{"formula": "Li2PNO6", "sg": "R32", "case": "Mn substituting for Li, 1 in 8", "xc": "DFT-r2SCAN", "calculated widest band gap in the vicinity of the Fermi level [eV]": 1.785, "calculated HOMO-LUMO gap [eV]": 0.000}
{"formula": "CdHgSeTe", "sg": "R3m", "case": "Bi substituting for Se, 1 in 7", "xc": "DFT-PBE", "substitution energy E_sub [eV]": 1.86}